DFT results

Y3ScIr4 (P4/mmm), (110) surface, 11.6 Å film / DFT (PBEsol) / γ_surf 1.72 J m-2
IrPdCo2Si2 (P4mm) / DFT (r2SCAN) / transverse wave speed c_T in a polycrystalline solid 2.576 km/s / Debye temperature from elastic wave velocities 372.5 K
ZrTaN3 (001) surface (Pnma), 12.0 Å film / hybrid DFT (HSE06) / CBM depth below vacuum 4.53 eV
EuCuAuGe2 (F222) / SevenNet-l3i5 (machine-learned potential) / atomic volume 19.8 Å^3/atom
BaSrAg2Sb2Se6 (Pm) / MS1 / E_f -0.82 eV per atom
Mg3Ni5O8 (R-3m) / r2SCAN+rVV10 (remark: not the ground state) / highest spin moment of any atom 1.700 Bohr magnetons
MgPtCuIn (110) surface (F-43m), 9.0 Å film / DFT (r2SCAN) / avg. NN distance r_NN 2.672 Å / separation of the film's two opposite outermost atomic planes 7.680 Å / separation of the closest pair of atoms 2.631 Å
Ca5RhPd4 (101) surface (P4/mmm), 10.3 Å film / hybrid DFT (HSE06) / electronic DOS in a window of about ±0.2 eV centered on the Fermi energy 0.335 states/eV per atom
La5ZnPb3 (P63/mcm), neutral Zn vacancy, 36-atom cell, from the pure elements / hybrid DFT (HSE06) (remark: doubtful: it includes the strain energy of another functional's geometry) / E_f 0.25 eV
Y2Fe2CSn2 (010) surface (C2/m), 8.1 Å film / hybrid DFT (HSE06) / net magnetic moment μ 0.62 μ_B/atom
MgPb7Se7S (Cm) / hybrid DFT (HSE06) / theoretical band gap E_g 1.05 eV
LiAuP2 (C2/m) / DFT (r2SCAN) / theoretical maximum gap around the Fermi energy 0.406 eV / theoretical energy of the lowest unoccupied state relative to the highest occupied state 0.406 eV
ZrTi2Ni9 (0001) surface (R-3m), 6.2 Å film / HSE12s / workfunction 4.82 eV
Zr2Ni2GeSb (I-42d), (110) surface, 4.2 Å film / r2SCAN+rVV10 / electronic DOS in a window of about ±0.2 eV centered on the Fermi energy 1.039 states/eV per atom
Mo3S3I (R-3), neutral S_i defect, 28-atom cell, from the pure elements / hybrid DFT (HSE06) (remark: doubtful: it includes the strain energy of another functional's geometry) / E_f 1.78 eV
Na2HgF4 (C2/m), (001) surface, 15.3 Å film / hybrid DFT (HSE06) / theoretical band gap E_g 4.37 eV
VTaNbC3 (P3m1), neutral Va_Ta defect (site 2 of 2), 48-atom cell / hybrid DFT (HSE06) / electronic DOS in a window of about ±0.4 eV centered on the Fermi energy 0.276 states/eV per atom
NbNi2 (I4/mmm), (001) surface, 11.7 Å film / DFT (PBEsol) (remark: doubtful: the average over energy may be far from the value at the Fermi level itself, and can even change the other way) / electronic DOS in a window of about ±0.2 eV centered on the Fermi energy 0.800 states/eV per atom
InCdTiCl6 (11-20) surface (P312), 13.2 Å film / HSEsol / theoretical band gap E_g 2.55 eV
Sr2Pd4P3 (I-4m2), Te_P defect (4-fold site), 1 in 15 / r2SCAN+D3(BJ)-ATM / substitution energy E_sub 0.53 eV
YNiZn3 (P2_1/m) / PET-OMat-S (machine-learned potential) / atomic volume 17.2 Å^3/atom
Hf2Ni4ZnAl (10-10) surface (P-3m1), 3.5 Å film / DFT (PBEsol) / γ_surf 2.71 J m-2
InGa3S4 (R3m), Sn_Ga defect (site 1 of 3), 1 in 12 / rVV10 / substitution energy E_sub 1.57 eV
Ti2B3 (Cmcm), neutral B_i defect, 50-atom cell / DFT (PBEsol) / electronic DOS in a window of about ±0.4 eV centered on the Fermi energy 0.316 states/eV per atom
Sc5Ga2Si (Fmmm), neutral Ga_Si defect, 32-atom cell, from the pure elements / PET-OMat-S (machine-learned potential) / E_f 0.39 eV
CsCu2Cl2I (100) surface (P2_1/m), 14.1 Å film / HSE12s / theoretical band gap E_g 3.79 eV
CaFePC (P4/nmm) / PBEsol+DMFT / largest long-lived d-shell local moment in the paramagnetic state 0.958 Bohr magnetons / maximum instantaneous local moment of a d shell 1.919 Bohr magnetons / quasiparticle mass enhancement factor m*/m_b 2.114
YInI6 (C2) / optB86b-vdW / theoretical lowest direct bandgap 1.695 eV
GeSi5N8 (I-4), neutral N vacancy (next to 3 Si), 28-atom cell / PBEsol+D3 / total magnetization of the cell 1 Bohr magnetons / highest spin moment of any atom 0.194 Bohr magnetons
InBi (P4/nmm), (100) surface, 4.9 Å film / DFT (LDA) (remark: doubtful) / electronic DOS in a window of about ±0.2 eV centered on the Fermi energy 0.245 states/eV per atom
Ti3NbMn4 (Pmmm), Ta substituting for Ti (14-fold site), 1 in 12 / OFR2 (remark: doubtful: it includes the strain energy of another functional's geometry) / substitution energy E_sub -0.14 eV
Co6Pd2FeNi (Amm2) / hybrid DFT (HSE06) / theoretical band gap E_g 0.00 eV